Calculated properties

compound	space group	system	theory	average nearest-neighbour interatomic distance [angstrom]	extent of the slab's atomic coordinates along the surface normal [angstrom]	separation of the closest pair of atoms [angstrom]
Hf2Fe3Sn(10-10)	P6_3/mmc	8.8 Å thick film	PBEsol	2.493	7.462	2.099